Simulation summary

Crystal & Space group & Case & Theory & Remark & Result \\
\hline
Rb$_{4}$Au$_{2}$SbBi & Amm2 & neutral vacant antimony site, 32-atom supercell & DFT (PBEsol) & doubtful: the moment doesn't fit the electron count, so bands are partly filled on this k-mesh & net spin moment of the cell 0.708 μB; largest spin moment on one atom 0.024 μB \\
tantalum niobium boride (Ta$_{2}$NbB$_{6}$) & P$\bar{3}$1m & neutral vacant boron site, 27-atom supercell & hybrid DFT (HSE06) & - & density of states within about 0.4 eV of the Fermi level 0.234 states/eV per atom \\
β-Ti$_{3}$Au & - & substitutional zirconium on the gold site, 12.5% Zr doping & DFT (r2SCAN) & - & density of states within about 0.4 eV of the Fermi level 1.147 states/eV per atom \\
Mg$_{4}$Ag$_{3}$Sn intermetallic & R$\bar{3}$m & neutral vacant tin site, 32-atom cell, μ$_{i}$ = μ$_{i}$(pure element) & optB88-vdW & doubtful: it includes the strain energy of another functional's geometry & defect formation energy 0.41 eV \\
SrMgGe & Pnma & - & GW (G₀W₀@r²SCAN) & - & calculated band gap 0.42 eV \\
zirconium vanadium nitride (Zr$_{3}$VN$_{4}$) & R$\bar{3}$m & substitutional titanium on the vanadium site, site fraction 1/4 & hybrid DFT (HSE06) & doubtful & net spin moment of the cell 6.202 μB; largest spin moment on one atom 1.875 μB \\
K$_{2}$Al$_{2}$Se$_{3}$S & P1 & - & hybrid DFT (HSE06) & - & volume 30.2 Å³/atom \\
TiMo$_{3}$ intermetallic & P2$_{1}$/m & (010) facet, t$_{film}$ = 8.8 Å & DFT (r2SCAN) & - & work function 4.52 eV \\
zirconium titanium molybdenum oxide (ZrTiMoO$_{6}$) & P1 & - & PBEsol+DMFT & - & largest lasting moment of a d shell in the paramagnet 1.677 μB; largest instantaneous moment of a d shell 2.144 μB \\
ThCr2Si2-type GdIr$_{2}$Si$_{2}$ & - & (100) facet, t$_{film}$ = 8.1 Å & DFT (PBEsol) & not the ground state & net moment 1.41 μB/atom \\
V3B3C & Cmcm & (001) surface, 4.4 Å film & hybrid DFT (HSE06) & - & work function 4.53 eV \\
MgCdSe2 & Pmc21 & neutral Se vacancy (site 2 of 2), 32-atom cell & hybrid DFT (HSE06) & - & calculated widest gap near the Fermi level 2.676 eV; calculated gap between filled and empty levels 2.676 eV \\
BaPtZn3 & I4mm & (100) surface, 8.8 Å film & DFT (r2SCAN) & doubtful: it includes the strain energy of another functional's geometry & surface energy 0.64 J/m2 \\
Cs$_{2}$KRbCa$_{4}$Bi$_{4}$ & I4mm & - & DFT (PBEsol) & - & bulk modulus 17 GPa \\
calcium tin sulfide (CaSn$_{3}$S$_{4}$) & Cmmm & substitutional arsenic on the sulfur site (next to 2 Ca and 4 Sn), site fraction 1/16 & DFT-LDA & - & calculated gap between filled and empty levels 0.000 eV \\
RbZnP & P-6m2 & (11-20) surface, 12.2 Å film & DFT (r2SCAN) & - & electron affinity 1.93 eV \\